DFT results

## BeHg2Te3 (Cmc21)
DFT-PBEsol results
remark: without LO-TO splitting
highest Γ-point phonon frequency: 449 1/cm

## Nb3ZrC2P2 (P3m1)
MACE-MPA-0 (machine-learned potential) results
remark: without LO-TO splitting
highest Γ-point phonon frequency: 520 1/cm

## C2H7N3O2 (P-1), at 2 GPa
HSE06+D3(BJ) results
remark: without LO-TO splitting
highest Γ-point phonon frequency: 3341 1/cm

## potassium hexabromotitanate (I4/m)
DFT-PBEsol results
remark: without LO-TO splitting
highest Γ-point phonon frequency: 249 1/cm

## silver metagermanate (Cc)
SevenNet-l3i5 (machine-learned potential) results
remark: without LO-TO splitting
highest Γ-point phonon frequency: 725 1/cm

## ZnPbTe2 (R3m)
DFT (LDA) results
remark: without LO-TO splitting
highest Γ-point phonon frequency: 210 1/cm

## Sn3As4 (P-43m)
DFT (LDA) results
remark: without LO-TO splitting
highest Γ-point phonon frequency: 228 1/cm

## Sc3Y5Sb6As2 (R-3m)
PET-OMAD-S+D3(BJ) (machine-learned potential) results
remark: without LO-TO splitting
highest Γ-point phonon frequency: 247 1/cm